{"compound": "Ir1 Pd1 Zr2", "space_group": "P2_1/m", "method": "r2SCAN", "resistivity–mean free path product along the worst axis [×10⁻¹⁶ Ω m²]": 17.8}
{"compound": "Ag2InSiTe4", "space_group": "Fmm2", "method": "r2SCAN+rVV10", "resistivity–mean free path product along the worst axis [×10⁻¹⁶ Ω m²]": 253}